First-principles data

amorphous InGaZnO$_4$ generated with a cooling rate of 270 K/ps, O atom (neighbours Zn at 1.88 Å (which has 4 O), Zn at 1.92 Å (4 O), Zn at 1.98 Å (4 O), Zn at 2.14 Å (5 O); 3.51 Å from the defect) at an O vacancy (charge 0; the missing O was bonded to 1 In, 1 Ga and 2 Zn; nearest metals Zn at 1.7 Å, Zn at 1.7 Å, Ga at 1.7 Å, In at 2.4 Å and In at 3.4 Å) / DFT (r2SCAN) (remark: such values missed their lab check; a learned potential made the glass; includes a lasting rearrangement of the glass; the sign means little, as η is near 1) / ¹⁷O NMR quadrupolar coupling parameter C_Q: 3.39 MHz / quadrupole asymmetry parameter η: 0.91
clean (110) surface of RuAl, C atom (bonded to 3 H and C) of intact adsorbed acetylacetone (enol), adsorbed at an areal density of 1.00/nm² / RPBE ΔSCF on r2SCAN+rVV10 geometries (remark: its lab check passed, but had no case like this) / E$_B$(C 1s) (E$_F$ = 0, calibrated to one experimental line): 284.84 eV